Calculated properties

* Hg2TaOF5 [P-1]: r²SCAN+D4 density 7.51 g/cm³, energy above competing phases -28 meV/atom
* cubic Ag1 Li1 Na1 Sn1 [No. 216]: r2SCAN magnetic moment 0.00 μB/atom
* cubic Al7 Be1 [No. 225]: r2SCAN density 2.72 g/cm³, cohesive energy 3.53 eV/atom, states at Fermi level 0.282 per eV per atom
* AgAlGeSe4 [I-4]: r2SCAN density 4.75 g/cm³, energy above competing phases 6 meV/atom, cohesive energy 3.48 eV/atom